GaAlLa2O6 [No. 148]
functional: r2SCAN meta-GGA
remark: doubtful
directional harmonic mean hole mass ⟨1/mh*⟩⁻¹: 1.639 m₀

Co3MnLa2Ge4 [No. 21]
functional: PBEsol+DMFT
maximum dynamically screened moment of a d shell in the paramagnetic state: 2.894 μ_B
highest instantaneous on-site magnetic moment of the d electrons: 3.221 μ_B

ZnAuLaP2 [No. 156], in the unit cell of LaAuZnAs2
functional: PET-OMat-S (machine-learned potential)
remark: without LO-TO splitting
highest phonon wavenumber at q = 0 (without LO–TO splitting): 232 1/cm

InPt2Mg [No. 139], (001)-plane biaxial strain: -1.5%
functional: r2SCAN meta-GGA
frequency of the lowest Γ-point optical mode (negative values denote imaginary frequencies): 84.13 1/cm

V3TaN [Pm-3m]
functional: HSE06 hybrid DFT
calculated bandgap: 0.0 eV

CdTl2GeS4 [No. 121]
functional: PET-MAD-S 1.6 (machine-learned potential)
single-crystal elastic constant C44: 6.85 GPa
Poisson's ratio (Hill): 0.331
polycrystalline P-wave velocity: 2.780 km s⁻¹
polycrystalline shear wave velocity: 1.398 km s⁻¹
elastic-constant Debye temperature TD: 159.3 K

TlAgTe [No. 63]
functional: B1WC
calculated minimum direct energy gap: 1.077 eV

ordered GeTe0.5Se0.5 [No. 6]
functional: HSE06 hybrid DFT
remark: doubtful: it includes the strain energy of another functional's geometry
excess enthalpy over a mechanical mixture of R3m GeTe and R3m GeSe: 23.21 meV atom⁻¹

TaNiCu2 [P4/mmm], on the lattice of TaNiAl2
functional: HSE06 hybrid DFT
calculated bandgap: 0.0 eV

MgZn2Te3 [Pmn21]
functional: DFT (PBEsol)
frequency of the lowest Γ-point optical mode (negative values denote imaginary frequencies): 32.94 1/cm
average lattice thermal conductivity at room temperature: 9.258 W m-1 K-1
isotropic average of the lattice thermal conductivity tensor at room temperature in the absence of isotopic disorder: 9.517 W m-1 K-1

GaLi3 [No. 225]
functional: DFT-LDA
electronic density of states near the Fermi level (within about 0.2 eV): 0.380 states/eV per atom
average electron speed at the Fermi level: 8.268 10⁵ m/s

Al4Ga2N3As3 [No. 8], under uniaxial strain of +0.8% in the [100] direction
functional: DFT-LDA
V/N: 16 A^3/atom

weberite-type TaLa3O7, ε = -3% along [010], all other strain components zero
functional: DFT (PBEsol)
low-frequency dielectric constant: 38

Zn3MgS3Te [No. 31]
functional: DFT (PBEsol)
remark: without LO-TO splitting
highest phonon wavenumber at q = 0 (without LO–TO splitting): 346 1/cm

Lu [P63/mmc]
functional: DFT (PBEsol)
calculated bandgap: 0.0 eV
expt.: band gap = 0 eV (a metal, no gap)

ordered Ba0.25Ca0.75O [No. 65], in the unit cell of BaSr3O4
functional: DD-r2SCANH
calculated bandgap: 5.5 eV